Calculated properties

According to HSE06 (partly with r2SCAN force constants) + T-matrix and Boltzmann transport, C(i) in beta-Ga2O3 in C2/m, monoclinic (+4 charge state, 1 × 10²⁰ defects per cm³, excluding phonon scattering by free carriers) (remark: the same calculation in r2SCAN missed its lab check on dopants that give free carriers; the defect's scattering is probably a little low; rough, as a distortion around the defect is nearly unstable) has a mode-averaged phonon-defect scattering rate at 1.5 THz with only the interatomic force constants (IFCs) perturbed of 78 ns⁻¹, a mode-averaged phonon-defect scattering rate at 2 THz with only the interatomic force constants (IFCs) perturbed of 150 ns⁻¹, a mode-averaged phonon-defect scattering rate at 3 THz with only the interatomic force constants (IFCs) perturbed of 250 ns⁻¹, a mode-averaged phonon-defect scattering rate at 4 THz with only the interatomic force constants (IFCs) perturbed of 210 ns⁻¹ and a mode-averaged phonon-defect scattering rate at 6 THz with only the interatomic force constants (IFCs) perturbed of 220 ns⁻¹.
According to PBEsol + harmonic transition-state theory on rescaled r2SCAN geometries and vibrations, an added bromine atom in amorphous Ta36Si14N50 (averaged over structural models, excluding tunneling) (remark: not checked against measurements; a most stable site has a host atom moved to another place, and a lower one may have been missed; one hop may have a higher saddle; an unconverged hop may be higher; mostly host atoms move at a saddle, so the prefactor is poor; leaves out a cell with no converged saddle; for H in metallic glasses such barriers are mostly above the measured ones; a learned potential made the glass; may be off by several orders of magnitude) has a log₁₀ D (D in m²/s) at 25 °C of -77.7, a log₁₀ D (D in m²/s) at 100 °C of -63.6 and a log₁₀ D (D in m²/s) at 400 °C of -38.5.
According to RPBE, an ordered alloy with lithium at a site fraction x = 1/16 on the ruthenium sublattice of Ru in P63/mmc, hexagonal (charge-neutral Ru15Li cell with P-6m2 symmetry, under [0001] uniaxial tensile stress, remaining stresses zero) has a true axial stress σt under 15% tensile strain of 28.0 GPa, a true axial stress σt under 17.5% tensile strain of 27.6 GPa and a true axial stress σt under 20% tensile strain of 26.5 GPa.
At the r2SCAN level, a near-interface C dangling bond with three Si neighbours in SiO2 on the polar 4H-SiC surfaces (0.8 Å into the 4H-SiC from interface 2, the C face, (000-1), of 4H-SiC against SiO2, total charge -1, reaction: C-H → bare C + H in a nearby bond) (remark: one path at one site in one model; the bonds that change differ from those named; the same calculation in HSE06 missed its lab check) shows an ETS − EIS of 2.83 eV, a reverse barrier of 2.09 eV and a ΔE = E_final − E_initial of 0.74 eV.
At the RPBE on rescaled r2SCAN geometries level, a freestanding 0.71-nm-thick (110)-oriented thin film of Al3Zr in I4/mmm, tetragonal (D0₂₃-type film of 5 atomic planes, Al termination on both sides, T = 300 K, I ∥ [1-10]) (remark: not checked against measurements) shows a ballistic conductance per width G/W at -0.2 eV relative to the Fermi level of 5.11 G₀/nm, a ballistic conductance per width G/W at -0.1 eV relative to the Fermi level of 4.86 G₀/nm, a ballistic conductance per width G/W at +0.1 eV relative to the Fermi level of 3.28 G₀/nm and a ballistic conductance per width G/W at +0.2 eV relative to the Fermi level of 2.45 G₀/nm.
At the PBE0-D3(BJ) on r2SCAN+rVV10 geometries level, the reaction As-As + H2 → As-H + H-As of one molecule with one As-As bond in As2Se3 (amorphous) (lowest located in a site search for this bond type) (remark: the same calculation in r2SCAN+rVV10 missed its lab check on reaction energies; a learned potential made the glass) shows an energy of reaction from the separated gas molecule and glass, negative when energetically favored of 0.12 eV.
According to r2SCAN, WC in P-6m2, hexagonal (WC-type, uniaxial strain perpendicular to (11-20), lateral lattice parameters fixed) has an energy relative to the unstrained structure at 1.2% tensile strain of 3.3 meV atom⁻¹, an energy relative to the unstrained structure at 3% tensile strain of 20.1 meV atom⁻¹, an energy relative to the unstrained structure at 6% tensile strain of 75.1 meV atom⁻¹, an energy relative to the unstrained structure at 9% tensile strain of 157.9 meV atom⁻¹, an energy relative to the unstrained structure at 12% tensile strain of 263.0 meV atom⁻¹ and an energy relative to the unstrained structure at 15% tensile strain of 385.2 meV atom⁻¹.
According to rev-vdW-DF2, Pt in place of one Ni atom 2.0 Å below the ferromagnetic Ni(111) surface has a height of the platinum atom over the uppermost atoms of the pristine surface of -1.94 Å, an off-centre displacement of the platinum atom of 0.06 Å, a closest platinum–nickel contact distance of 2.51 Å, an AIM atomic charge q_Pt of -0.50 e, a Δm of the slab of -0.2 μ_B and a largest shift in a host atom's position of 0.11 Å.
At the RPBE//rev-vdW-DF2 level, the reaction Ir(MeCp)(cod)* → Ir(cod)* + (MeCp)* on Ir(211) precovered with 7.7 O per nm² (1.82 nm² cell, cod: 1,5-cyclooctadiene) shows a transition-state energy referenced to the vapor-phase reactant of 1.79 eV.
According to RPBE//r2SCAN+rVV10, the reaction O(surface) + 1/2 S2(g) → S(surface) + 1/2 O2(g) on (111) surface of bixbyite Y2O3, initially bare, after O→S exchange of 0.5 per square nanometre (1.94 nm² slab cell) (remark: not checked against measurements) has a mean energy change of the reaction on going from zero to this coverage of 1.44 eV.
At the ωB97M-V/C-PCM//B3LYP-D4 level, Si–Ge oxidation by H2O2(aq) in SiGe modeled as the SiH(OH)2-GeH3 cluster (3 additional explicit waters, etchant concentration 1 mol L⁻¹, via a stepwise oxidation mechanism, not the lowest route located) (remark: this method missed its lab check; ωB97M-V's barriers for Ge and SiGe are far above those from measured etch rates) shows a Gibbs energy of activation at 25 °C taken as the largest increase from the reactants or any preceding minimum of 101.8 kJ mol⁻¹.
According to r2SCAN ΔSCF, Ca on Hf's site next to F on O's site in monoclinic HfO2 in P21/c (charge -1, on the O site with 3 Hf at 2.04 to 2.14 Å, atom: F with 2 Hf at 2.09 to 2.21 Å, 1 Ca at 2.24 Å and 2 O at 2.47 to 2.62 Å, part of the defect) (remark: such values missed their lab check, which had only other elements) has a F 1s BE shift referenced to the fluorine-on-oxygen defect with charge +1 of -0.81 eV, an initial-state term of ΔEB(F 1s) (reference: F on the O site, defect charge +1) of -0.91 eV and a final-state contribution to the F 1s core-level shift relative to F on the O site in charge state +1 of 0.10 eV.
According to r2SCAN on HSE06 geometries, Pt(Ga) in GaN (charge +1, spin 1, about Cs symmetry, nucleus: Ga with 4 N at 1.93 to 1.99 Å, 3.16 Å from the atom with the most spin, mean of 2 alike) (remark: the ground state is unsure; the isotropic part lacks core polarization; in a test radical the isotropic part was over 25% off the all-electron value) has an A_iso(⁶⁹Ga) of -11.2 MHz and an axial hyperfine coupling constant b of ⁶⁹Ga (with A∥ = a + 2b) of 0.55 MHz.
According to r2SCAN+rVV10, an individual Mn adatom on Cu(111) at +3% (tensile) in-plane biaxial strain has an adatom–Cu bond length (shortest) at the lowest-barrier diffusion transition state of 2.41 Å, a saddle-point height over the outermost atom of the clean surface, lowest-energy hopping path of 1.92 Å, a Bader charge at the saddle point for the most favorable hop of 0.55 e and a magnitude of the adatom's Hirshfeld spin moment at the transition state of the lowest-barrier hop of 4.87 μ_B.
According to PBEsol ΔSCF on r2SCAN+rVV10 geometries, a Cl atom (in Cl4Ta; bonded to Ta, and to W of the surface; one of 3 alike) of reacted TaCl5 (split into Cl4Ta (on W) and Cl (on W)) on bare W(110) (coverage 0.88 per nm²) (remark: not checked against measurements; other products may be lower) has a ΔEB(Cl 2p3/2) + Φ(adsorbate-free surface), relative to the average over 5 Cl bonded to Ta in gaseous TaCl5 of -2.03 eV.
At the G0W0@ωB97X-D3(BJ)//ωB97X-D3(BJ) level, gaseous Si(OMe)3(dmp) (name: (3-dimethylaminopropyl)trimethoxysilane) shows a binding energy of occupied level 13 counted down from the HOMO, degenerate levels counted once of 14.6 eV, a binding energy of occupied level 14 counted down from the HOMO, degenerate levels counted once of 14.6 eV, a binding energy of occupied level 15 counted down from the HOMO, degenerate levels counted once of 15.0 eV, a binding energy of occupied level 16 counted down from the HOMO, degenerate levels counted once of 15.2 eV, a binding energy of occupied level 17 counted down from the HOMO, degenerate levels counted once of 15.3 eV and a binding energy of occupied level 18 counted down from the HOMO, degenerate levels counted once of 15.4 eV.
At the RPBE on r2SCAN geometries level, Si interstitial migration in Nb2N in P-31m, trigonal (remark: not checked against measurements) shows a relative energy of the true interstitial configuration, referenced to the most stable configuration with the atom on a host site of 0.62 eV.
According to r2SCAN ΔSCF on r2SCAN+rVV10 geometries, an O atom (in C2H3O2; bonded to C; accepting an H bond from N) of reacted acetic acid (split into C2H3O2 (on Si) and H (on N)) on amorphous Si3N4 with 4.3 F and 4.3 NH per nm² (coverage 0.86 per nm²) (remark: not checked against measurements; one small patch, and a learned potential made the glass; the surface is metastable, as it has a lower form; other products may be lower) has an O 1s binding energy shift relative to O bonded to C in gas-phase AcOH of -1.11 eV, an O 1s BE shift, initial-state part (reference: O bonded to C in gas-phase AcOH) of 0.48 eV and an O 1s core-level shift minus its initial-state part, relative to O bonded to C in gas-phase AcOH of -1.59 eV.
At the HSE06 level, P on Si's site next to Zr on Si's site in α-quartz SiO2 in P3221 (charge 0, spin 1/2, about C1 symmetry, nucleus: P with 4 O at 1.58 to 1.73 Å, part of the defect and with the most spin) (remark: this charge is never the stable one) shows a local spin population from Voronoi analysis of 0.553 electrons, a s contribution to the site's PAW-sphere spin magnetisation of 0.150 electrons, a p-orbital spin population in the atom's PAW sphere of 0.193 electrons and a d-orbital spin population in the atom's PAW sphere of 0.041 electrons.
At the r2SCAN level, Re in P63/mmc, hexagonal (under [2-1-10] uniaxial tensile stress) (remark: this method missed its lab check; in r2SCAN the structure is unstable, or nearly so, even before it's strained; the structure may change to another form before the highest stress; earlier instabilities weren't tested) shows an ideal tensile strength (ITS, first local maximum in true stress) of 21.0 GPa and a normalised ideal strength σid/E of 0.044.
According to r2SCAN+rVV10, one N2 molecule on free-standing monolayer h-BN with a four-atom pore (one N and its three nearest neighbours) whose 6 edge atoms are each terminated by one H (in the van der Waals well) has a center-of-mass distance from the midplane of the sheet of 2.49 Å, an in-plane distance from the molecule's centre of mass to the defect centre of 1.95 Å, a tilt angle θ between the molecular axis and the 2D sheet's normal of 63 deg, a q_Bader(molecule) of -0.01 e, a d_min(N_mol–H_sheet) of 2.68 Å and a d_min(N_mol–B_sheet) of 3.32 Å.
At the harmonic transition-state theory on r2SCAN+rVV10//rev-vdW-DF2 level, surface reaction SiH3N(CH3)2* → N(CH3)2* + SiH3* over Si-terminated C54-phase TiSi2(111) pre-covered by 8.8 Br atoms per square nanometre (slab cell with a surface area of 1.36 nm²) (remark: the same calculation in rev-vdW-DF2 missed its lab check on clean surfaces' barriers; the layer has a lower arrangement that the search missed; the surface itself rearranges; the layer rearranges into a higher form than its reference, and a lower one may exist; the search may have missed a lower arrangement of the layer; may include a further rebuilding of the surface; the layer is metastable; only an estimate, as no saddle converged; may be too fast, as any rise to the separated fragments isn't counted) shows a log10 of the reactive uptake coefficient at 300 °C, excluding site blocking by the layer of -21.5.
At the BEEF-vdW on rev-vdW-DF2 geometries level, an ordered monolayer of the thiol C12H10S (R-SH → RS* + H*, R = biphenyl-4-yl, H* on a surface anion) on rutile SnO2, clean (110) surface (packing density 4.66 molecules/nm², 2 per supercell) (remark: this kind of calculation missed its lab check; sensitive to the slab's thickness; such changes were mostly too negative; may be far off, as the layer closes the slab's gap) shows a coating-induced work function change Δφ from the vacuum level shift under flat-band conditions of -2.25 eV.
According to ωB97M-V/C-PCM//B3LYP-D4, the aqueous cleavage of the Si-Si bond of SiH-Si at a corner of a ten-atom cage cut from silicon and capped with H, as on a (111) face (a cluster model of silicon) by F⁻ with NH4⁺ (3 further explicit waters, etchant at 1 mol/L, its parts already together, direct path with no adduct) (remark: this method missed its lab check; no saddle was found, so a constrained structure stands in for it) has a Gibbs free energy change from the isolated reactants to the first transition state, where the silicon–fluorine bond forms and the silicon–silicon bond breaks, at 25 °C of 111.7 kJ mol⁻¹.
According to HSE06, Pd on Ga's site in zinc-blende GaP in F-43m (in its lowest form at each charge) (remark: the spin is unsure; not checked against measurements) has a diagonal component of the isotropic elastic dipole tensor, P11 = P22 = P33 (charge state 0, positive for lattice expansion) of -0.4 eV.
At the RPBE on rescaled r2SCAN geometries level, an isolated [110] nanowire with a diameter of 0.42 nm, made of TaC in Fm-3m, cubic (4 atoms per unit cell, composition Ta2C2) shows a g(EF), electronic density of states per atom at the Fermi level of 0.346 states/(eV atom).
At the LC-ωPBE-D3(BJ)/SMD//B3LYP-D4 level, the aqueous cleavage of the Ta-O bond of TaO(OH)2-OTaO(OH)2 (a cluster model of Ta2O5) by F⁻ (1 further explicit water, etchant at 1 mol/L, a path on which the metal first binds the new group) (remark: this method missed its lab check; in ωB97M-V/SMD it lies below a neighboring minimum, so is no barrier from that side; includes the metal's uptake of water; the metal may hold too few waters; with so few waters the separated reactants lie too high, so the etchant seems too reactive; forms with a further bridge, which can be much lower, were left out) shows a ΔG_TS1 relative to the sum of the isolated reactants (Ta–F bond making, T = 25 °C) of -39.4 kJ mol⁻¹.
At the ωB97M-V/SMD//B3LYP-D4 level, aqueous-phase hydrolysis of the B–N linkage in the cluster B(NH2)(OH)-NHB(NH2)2 modelling boron nitride (alt. to lowest path found, associative mechanism, pure H₂O, 3 additional explicit H₂O) (remark: this method missed its lab check) shows a Gibbs energy of activation at 25 °C taken as the largest increase from the reactants or any preceding minimum of 90.6 kJ mol⁻¹.
According to r2SCAN+rVV10, a Hf atom (bonded to 3 N and 5 C, and to F of the surface) of intact adsorbed HfCp(NMe2)3 on Si(100)-(2×1), with one F on each dimer atom (coverage 0.85 per nm²) (remark: partly dissociated, with a bond stretched by over 18%; at best metastable, as a reacted form is lower) has a shortest Hf–N bond length of 2.00 Å, a max. Hf-N bond distance of 2.44 Å, a shortest Hf–C bond length of 2.48 Å, a max. Hf-C bond distance of 2.55 Å, an adsorbate–surface Hf–F bond length of 2.28 Å and a height h above the top non-H atom of the adsorbate-free slab of 2.2 Å.
At the PBEsol level, MgO with the sodium chloride structure ((111) film at 0% biaxial strain, space group Fm-3m, pseudocubic axes a ≤ b ≤ c) (remark: the same calculation in r2SCAN+rVV10 missed its lab check; r2SCAN+rVV10 missed a lab check of how strain shifts anatase's soft mode) shows a soft-mode share of the a-axis lattice permittivity of 1, a fraction of the b-axis ionic permittivity due to the soft mode of 1 and a c-axis soft-mode contribution normalized to the c-axis ionic dielectric constant of 1.
At the PW6B95-D3(BJ)//ωB97X-D3(BJ) level, an intermediate of the gas-phase ligand exchange Ir(acac)(cod) + AlI3 → Ir(cod)I + Al(acac)I2 (singlet, with both the old and the new bonds; acac: acetylacetonate, cod: 1,5-cyclooctadiene) (remark: not checked against measurements) shows an enthalpy relative to the separated reactants at 298 K of -145.6 kJ mol⁻¹.
According to HSE06-D3(BJ)//r2SCAN+rVV10, the reaction InCH3(g) → InCH3* (adsorption of a growth species) on unpassivated clean GaAs(110) surface (in-plane supercell area 1.35 nm²) (remark: not checked against measurements) has an energy of adsorption (negative when energetically favourable) of -2.01 eV.